DFT results

- free-standing ZrO2 slab (parent phase: polar orthorhombic Pca21, orientation: (010), cation layers: 6), polar axis c, with 4 H2O taken up on each face per 27 Å² cell: PBEsol on r2SCAN+rVV10 geometries (remark: not checked against measurements; some molecules are loosely bound and turn easily; sensitive to the arrangement of H) absolute electrostatic potential energy difference between the vacuum regions on either side of the slab 1.39 eV
- free-standing Hf0.5Zr0.5O2 slab (parent phase: polar orthorhombic Pca21, orientation: (010), cation layers: 6), polar axis c, Hf and Zr in alternate planes, with 1 HF taken up on each face per 27 Å² cell: LDA on r2SCAN+rVV10 geometries (remark: not checked against measurements; sensitive to the arrangement of H) absolute electrostatic potential energy difference between the vacuum regions on either side of the slab 0.00 eV
- free-standing (001) slab of tetragonal (P42/nmc) HfO2 with 6 cation layers, indexed on a 3.6 × 3.6 × 5.2 Å cell, with 2 × (O replaced by NH) on each face per 25 Å² cell: HSE06 on r2SCAN+rVV10 geometries (remark: not checked against measurements; it may have no barrier to the lower form; sensitive to the arrangement of H; only metastable) absolute electrostatic potential energy difference between the vacuum regions on either side of the slab 0.00 eV, shift in bulk-based ionization potential from the bare-slab value (averaged over both surfaces) -1.89 eV